Simulation summary

We ran r²SCAN on a (11-20) slab of hexagonal GaMnSm3S7 (space group P6_3) (Sm-terminated, with SmS2 beneath) and found that its surface energy γ is 0.82 J/m2.
When a (110) slab of tetragonal Mg4SrGe2 (space group P4_2/mnm) (terminated by a half-occupied layer of Mg, with Mg2Ge beneath and, on the other side, terminated by a half-occupied layer of Mg, with Sr2Ge2 beneath) is calculated with r²SCAN, the surface energy averaged over both terminations is 0.84 J/m2 and the mean surface stress (fxx + fyy)/2 (tension positive) is 0.4 N/m.
When a germanium antisite on the magnesium site in chalcopyrite MgGeAs2 is calculated with r²SCAN with HSE06 band edges, the number of unpaired electrons per defect of charge +2 is 0.00, the number of unpaired electrons per defect of charge +1 is 1 and the number of unpaired electrons per defect of charge 0 is 0.00.
When a (101) slab of monoclinic Al2InAs3 (space group Cc) (As-terminated, with InAl2As beneath, from the bulk band edges) is calculated with HSE, the E_vac − E_VBM is 5.58 eV.
When a (211) slab of cubic Ba4Si23 (space group Pm-3n) (terminated by a half-occupied layer of Si, with BaSi3 beneath) is calculated with r²SCAN, the electron work function is 3.84 eV.
When the (110) surface of Fe2VSn (space group Fm-3m) (ending in Fe2VSn over Fe2VSn) is calculated with r²SCAN, the displacement of surface iron atoms away from the middle of the slab is 0.00 angstrom, the displacement of surface vanadium atoms away from the middle of the slab is -0.22 angstrom and the displacement of surface tin atoms away from the middle of the slab is 0.26 angstrom.
We ran HSE on vanadium (V, which isn't a vacancy) on Si's site next to a vacancy of Si in 4H-SiC (space group P63mc) (remark: V_Si–v_Si(-4) may not be converged; V_Si–v_Si can rearrange into a lower defect; shallow levels aren't counted) and found that its most negative thermodynamically stable charge state is -4 e.
We ran r²SCAN on the (110) surface of Mg2CrRh5B2 (space group P4/mbm) (ending in 2 Cr over MgRh2 and, on the other side, ending in MgRh2 over B) and found that its surface energy averaged over both terminations is 2.04 J/m2 and its mean surface stress (fxx + fyy)/2 (tension positive) is 2.4 N/m.